Simulation summary

Cu2MnS3 [Fdd2], (111) surface by DFT-r2SCAN → specific surface energy 0.51 J m⁻²